Task: estimate the r2SCAN+rVV10 result for Fe substituting for Cu in 3R beta-CuCNS in R3m (1 in 8).
Answer: substitution energy 0.64 eV

Task: estimate the r2SCAN+rVV10 result for Ge substituting for Si in CaMnFeSi2 in I-4m2 (10% Ge).
Answer: density of states within about 0.4 eV of the Fermi level 0.466 states/eV per atom, spin polarisation near the Fermi level -14.51 %, net spin moment of the cell 19.75 μB and largest spin moment on one atom 2.762 μB

Task: estimate the r²SCAN result for the (001) TlCdBr₃ surface in Pnma (slab thickness = 7.6 Å).
Answer: surface energy 0.12 J/m²

Task: estimate the r²SCAN result for the Pb(P) defect (site 2 of 2) in orthorhombic cadmium diphosphide (1 of 16 replaced).
Answer: lattice constant a 10.06 Å, lattice constant b 5.480 Å, lattice constant c 5.287 Å, mean distance from the doped site to its 2 nearest neighbours 2.594 Å and change in volume per atom 3.796 %